{"formula": "Cu₂Mg₂Ca", "sg": "I4/mmm, No. 139", "xc": "DFT (PBEsol)", "single-crystal elastic constant C33 [GPa]": 85.33, "single-crystal elastic constant C44 [GPa]": 23.50, "Poisson's ratio from the Hill-averaged bulk and shear moduli": 0.316, "polycrystalline longitudinal sound velocity [km s⁻¹]": 4.748, "transverse acoustic velocity vT in polycrystalline form [km s⁻¹]": 2.463, "Debye characteristic temperature from elastic data [K]": 302.1}
{"formula": "Mg₃Pd₂", "sg": "P-3m1, No. 164", "xc": "DFT (PBEsol)", "single-crystal elastic constant C33 [GPa]": 138.6, "single-crystal elastic constant C44 [GPa]": 30.85, "Poisson's ratio from the Hill-averaged bulk and shear moduli": 0.315, "polycrystalline longitudinal sound velocity [km s⁻¹]": 4.784, "transverse acoustic velocity vT in polycrystalline form [km s⁻¹]": 2.485, "Debye characteristic temperature from elastic data [K]": 313.2}